| crystal | space group | case | theory | remark | result |
|---|---|---|---|---|---|
| wurtzite GaN | No. 186 | pair made of a F-on-N substitution and a F-on-N substitution, global-minimum configuration found for each charge state | DFT-r2SCAN | not checked against measurements | lowest eigenvalue of the elastic dipole tensor in charge state 0 (positive for lattice expansion) 1.4 eV; median of the three elastic dipole tensor eigenvalues for the defect with charge 0 (positive when the crystal tends to expand) 12.4 eV; largest eigenvalue of the defect force-dipole tensor at charge 0 (positive when the defect expands the lattice) 19.5 eV |
| monoclinic HfO$_{2}$ | No. 14 | Fe at an interstitial site, charge +1, spin 3/2, about Ci symmetry, nucleus: O with 1 Fe at 2.01 Å and 3 Hf at 2.09 to 2.18 Å, 2.01 Å from the atom with the most spin, mean of 2 alike | PBEsol on HSE06 geometries | - | ¹⁷O A$_{iso}$ -9.26 MHz; anisotropic ¹⁷O hyperfine coupling constant b (A∥ = a + 2b) -2.01 MHz; ∫(ρ↑ − ρ↓) dV over the atom's Voronoi cell 0.060 electrons |
| an isolated pair of neutral Zn and Ge atoms | - | lowest electronic state found, head-on collision, by centre-of-mass energy | scalar-relativistic ωB97M-V | not checked against measurements | r$_{min}$ at 1 eV 1.905 Å; r$_{min}$ at 3 eV 1.747 Å; r$_{min}$ at 10 eV 1.509 Å; r$_{min}$ at 30 eV 1.263 Å; r$_{min}$ at 100 eV 1.005 Å; r$_{min}$ at 300 eV 0.794 Å |
| bare Cu(111) | - | reaction [C5H4N]* + Hf(OtBu)4 → OtBu* + [C5H4N]Hf(OtBu)3* (Hf(OtBu)4 = tetrakis(tert-butoxo)hafnium) at a full inhibitor layer of pyridine (bound by pyridine → C5H4N* + ½ H2; 4.7 per nm²), less one molecule per cell,, 1.48 nm² cell, gas at 10 Pa | transition-state theory on rev-vdW-DF2//r²SCAN+rVV10 | not checked against measurements; a surface atom is drawn up, over an unknown barrier; from a constrained structure, not a true saddle; the final products' energy is unknown; with estimated vibrations | log10 of the site-normalised net rate (s⁻¹) at 150 °C, parallel reactions not considered -32.6; log10 of the site-normalised net rate (s⁻¹) at 250 °C, parallel reactions not considered -27.2; log10 of the site-normalised net rate (s⁻¹) at 350 °C, parallel reactions not considered -23.5 |
| bare Si(100) in the p(2×2) buckled-dimer reconstruction | - | Si atom (in C3H9Si; bonded to 3 C, and to Si of the surface) of reacted SiMe3(NHSiMe3) (split into C3H9Si (on Si) and C3H10NSi (on Si)), adsorbed at an areal density of 0.85/nm² | r²SCAN+rVV10 | other products may be lower | Si-C bond length (min) 1.87 Å; longest Si–C bond 1.88 Å; d(Si–Si) to the surface 2.36 Å; perpendicular height above the outermost heavy atom of the adsorbate-free substrate 1.9 Å |
| wurtzite AlN with Sc on 25% of the cation sites, with the dopants confined to every second basal plane | - | stress-free, Al36Sc12N48 cell, single domain | DFT-HSE06 | - | d$_{33}$ 11.1 pm/V; d$_{31}$ -4.3 pm/V; d$_{15}$ -3.1 pm/V; d33,f (clamped film, along c) 7.03 pm/V |
| AlMe2(OiPr) adsorbed on bare rutile TiO2(110) | - | coverage 0.87 per nm², intact | r²SCAN+rVV10 | at best metastable, as a reacted form is lower in r2SCAN+rVV10 | net Bader charge of the adsorbate 0.25 e; adsorption-induced vacuum level shift -0.32 eV |
| InGaZnO$_{4}$ in the amorphous phase | - | Ga atom (neighbours O at 1.84, 1.88, 2.01 and 2.02 Å; H at 1.67 Å; nearest metal Zn at 3.11 Å; 1.67 Å from the defect) at an O vacancy holding one H (charge -1; as H on metal; the missing O was bonded to 1 In, 1 Ga and 2 Zn; nearest metals Ga at 1.7 Å, Zn at 2.0 Å, Zn at 2.4 Å, In at 3.1 Å and Ga at 3.2 Å) | HSE06 ΔSCF on r²SCAN geometries | not checked against measurements; a learned potential made the glass; it may ionize in a larger cell; metals trap two of the electrons, and in HSE06 such forms are almost never as stable as charge +1; without the cell's charged background, about 0.2 eV higher per unit of positive charge | core-electron binding energy shift ΔCEBE of Ga 2p from the Ga mean in the defect-free film -0.52 eV |